First-principles data

Crystal; Symmetry; Case; Functional; Result; lab value
strontium hexafluorotitanate; #148; -; HSE06; theoretical lowest direct bandgap 7.30 eV; -
Be7BO7N; #156; -; r2SCAN; ΔHf -2.73 eV/atom; -
Y2NbS5; Pnma; no spin; r²SCAN+rVV10; ΔHf -1.90 eV/atom; -
cadmium telluride; #136; (100) facet; r²SCAN+rVV10; surface energy 0.23 J m-2; -
ordered Zr0.5Ti0.5O2; #63; -; r2SCAN; ΔHf -3.37 eV/atom; ZrTiO4 (Pbcn): formation enthalpy = -2024.1 kJ/mol, or -3.4964 eV/atom (298 K)
hafnium titanium oxide HfTi3O5; #2; -; r²SCAN+U; total magnetic moment per atom 0.00 μB per atom; -
Ba3Ni3As4; C2/m; -; r2SCAN; ΔHf -0.83 eV/atom; -
vanadium nickel hydride V2NiH6; #139; -; a learned potential, on a structure that the potential relaxed and DFT didn't; "MLIP-relaxed volume (no DFT relaxation) 5.97 Å³/atom; energy of formation ΔEf from a machine-learned interatomic potential at the geometry optimized with that potential rather than DFT 0.059 eV/atom; ML-potential decomposition energy (negative if stable, structure relaxed by the potential and not by DFT) 218 meV/atom"; -
MnBe2; Fd-3m; -; r2SCAN; "rigidity modulus 156 GPa; modulus of elasticity 315 GPa"; -
bismuth gold scandium oxide BiAuSc2O6; #44; -; r²SCAN+rVV10; ΔHf -2.33 eV/atom; -
nickel indium aluminum oxide Ni2InAlO5; #8; -; r²SCAN+U; "largest site-resolved magnetic moment 1.71 μ_B; magnetisation μ0M 0.06 T; FM stabilisation energy against the most favourable competing order -50 meV per magnetic atom"; -
Mn2Ni; Pnma; -; r2SCAN; "largest site-resolved magnetic moment 3.70 μ_B; magnetisation μ0M 0.00 T; abs(P(EF)) 0.00 %; FM stabilisation energy against the most favourable competing order -59 meV per magnetic atom"; -
lithium magnesium molybdenum nitride LiMgMoN3; #9; -; r2SCAN; ΔHf -0.80 eV/atom; -
copper gallium rhodium sulfide CuGa2RhS5; #8; -; r²SCAN+rVV10; theoretical band gap 0.94 eV; -
iron chromium telluride FeCr3Te6; #163; -; r²SCAN with spin-orbit coupling in second variation; orbital contribution μL to the moment of the most magnetic atom in r²SCAN 0.084 μ_B; -
Al3SiBC4; #160; -; derived from diffusion Monte Carlo on cohesion (with LDA's fixed nodes) and from the RPA on formation and cohesion (on r²SCAN's orbitals); RPA underestimation of the cohesive energy 0.39 eV/atom; -